DFT results

1. m-hafnium oxide, defect pair of a H interstitial and a F interstitial, charge +1, C1 symmetry, local vibrational mode: the 3rd highest of 3, a bend or wag of H across its bond to O: r2SCAN (remark: may lie within the host's longitudinal optical band) isotope shift of the harmonic wavenumber (¹⁸O in place of ¹⁶O at an O 0.97 Å from the defect's H) -2.4 cm-1
2. quartz (silica) [P3₂21], defect pair of substitutional Ge on the Si site and substitutional F on the O site, charge 0, C1 symmetry, local vibrational mode: the only one, mainly a stretch of Si-F, in a phonon gap: r2SCAN (remark: its lab check passed, but had no case like this) isotope shift of the harmonic wavenumber (³⁰Si in place of ²⁸Si at a Si 1.57 Å from the defect's F) -13.7 cm-1
3. wurtzite gallium nitride, defect pair of a H interstitial and substitutional B on the Ga site, charge +1, Cs symmetry, local vibrational mode: the 5th highest of 13: r2SCAN isotope shift of the harmonic wavenumber (¹⁰B in place of ¹¹B at the defect's B) 0.9 cm-1, isotope shift of the harmonic wavenumber (¹⁵N in place of ¹⁴N at an N 1.52 Å from the defect's B) -9.8 cm-1
4. β-silicon nitride [P6₃/m], defect pair of a H interstitial and substitutional Mg on the Si site, charge 0, Cs symmetry, local vibrational mode: the 3rd highest of 3 found about its light atoms, mostly of atoms other than the defect's H, in a phonon gap: r2SCAN (remark: its lab check passed, but had no case like this; may lie within the host's longitudinal optical band) isotope shift of the harmonic wavenumber (¹⁵N in place of ¹⁴N at an N 1.03 Å from the defect's H) -10.5 cm-1
5. diamond cubic silicon, C–vacancy pair, charge -1, Cs symmetry, local vibrational mode: the 2nd highest of 2: r2SCAN isotope shift of the harmonic wavenumber (¹³C in place of ¹²C at the defect's C) -24.5 cm-1, isotope shift of the harmonic wavenumber (³⁰Si in place of ²⁸Si at a Si 1.87 Å from the defect's C) -3.0 cm-1
6. alpha-alumina [R3̄c], defect pair of a H interstitial and substitutional Si on the Al site, charge 0, C1 symmetry, local vibrational mode: the 3rd highest of 3, a bend or wag of H across its bond to Si: r2SCAN (remark: the structure may be metastable in r2SCAN) isotope shift of the harmonic wavenumber (D in place of the defect's H) -269.2 cm-1, harmonic H/D wavenumber ratio (D in place of the defect's H) 1.297, isotope shift of the harmonic wavenumber (³⁰Si in place of ²⁸Si at the defect's Si) -0.9 cm-1
7. 4H-SiC [P63mc], Cl on C's site next to interstitial H, 4H polytype, charge 0, Cs symmetry, local vibrational mode: the 2nd highest of 3, a bend or wag of H across its bond to Si: r2SCAN isotope shift of the harmonic wavenumber (D in place of the defect's H) -365.4 cm-1, harmonic H/D wavenumber ratio (D in place of the defect's H) 1.348